Computed values

formula; space group; theory; V/N [Å^3/atom]
CuRh5; P4/mmm; vdW-DF-cx; 13.3